At the r²SCAN+rVV10 level, SiMe2(NMe2)2 adsorbed on β-Si3N4(0001) with 6.0 F and 6.0 NH per nm² (coverage 0.67 per nm², intact) shows a shortest nonbonded distance from adsorbate H to surface F of 2.35 Å, a largest change in Si-N bond length on adsorption of 0.026 Å and a largest change in C-N bond length on adsorption of 0.013 Å.